1. HCOOH* → HCOO* + H* on Mo(110) already carrying 7.1 × 10¹⁴ F adatoms/cm², 1.12 nm² surface supercell: harmonic transition-state theory on optB88-vdW//rev-vdW-DF2 (remark: the same calculation in rev-vdW-DF2 missed its lab check on clean surfaces' barriers; the layer rearranges into a higher form than its reference, and a lower one may exist; any barrier to entering the layer is left out; further bonds break past the saddle) decadic logarithm of the reactive sticking coefficient at 300 °C in the absence of blocking by the layer 0.0
2. the reaction HCOOH* → CHOH* + O* on Ru(0001) precovered with 1.9 (EtCp) per nm², 1.59 nm² cell: harmonic transition-state theory on optB88-vdW//rev-vdW-DF2 (remark: the same calculation in rev-vdW-DF2 missed its lab check on clean surfaces' barriers; any barrier to entering the layer is left out) decadic logarithm of the reactive sticking coefficient at 300 °C in the absence of blocking by the layer -4.0
3. the reaction Ir(EtCp)(cod)* → Ir(cyclo[CCH2CH2CHCHCH2CH2CH])(EtCp)* + H* on Ir(111) precovered with 0.6 (EtCp) per nm², 1.61 nm² cell, cod: 1,5-cyclooctadiene: harmonic transition-state theory on r2SCAN+rVV10//rev-vdW-DF2 (remark: the same calculation in rev-vdW-DF2 missed its lab check on clean surfaces' barriers; any barrier to entering the layer is left out; may be too fast, as any rise to the separated fragments isn't counted) decadic logarithm of the reactive sticking coefficient at 300 °C in the absence of blocking by the layer 0.0
4. the reaction N2H4* → 2 NH2* on Rh(111) precovered with 1.3 acac per nm², 1.57 nm² cell, acac: acetylacetonate: harmonic transition-state theory on optB88-vdW//rev-vdW-DF2 (remark: the same calculation in rev-vdW-DF2 missed its lab check on clean surfaces' barriers; any barrier to entering the layer is left out) decadic logarithm of the reactive sticking coefficient at 300 °C in the absence of blocking by the layer 0.0
5. the reaction SiH3CH3* → SiH2CH3* + H* on Si-terminated tetragonal MoSi2(112) precovered with 14.5 F per nm², 1.24 nm² cell: harmonic transition-state theory on rev-vdW-DF2 (remark: this method missed its lab check on clean surfaces' barriers; the layer has a lower arrangement that the search missed; the surface itself rearranges; the layer rearranges into a higher form than its reference, and a lower one may exist; may include a further rebuilding of the surface) decadic logarithm of the reactive sticking coefficient at 300 °C in the absence of blocking by the layer -8.7
6. reaction Cu(hfac)2* → Cu(hfac)* + hfac* on Al-terminated θ-CuAl2(001) precovered with 3.8 CH3 per nm², 1.83 nm² cell, hfac: hexafluoroacetylacetonate: harmonic transition-state theory on rev-vdW-DF2 (remark: this method missed its lab check on clean surfaces' barriers; the saddle has no imaginary mode on a rigid slab; the surface itself rearranges; the search may have missed a lower arrangement of the layer; may be too fast, as any rise to the separated fragments isn't counted) decadic logarithm of the reactive sticking coefficient at 300 °C in the absence of blocking by the layer 0.0